compound  symmetry  theory  remark  alloy formation enthalpy from the Pm-3m parent compounds NbMn and NbFe [meV atom⁻¹]
Nb8Mn3Fe5  Pm-3m, No. 221  mBEEF  doubtful: it includes the strain energy of another functional's geometry  14.08
Nb4MnFe3  Im-3m  HSE06  doubtful: it includes the strain energy of another functional's geometry  -17.28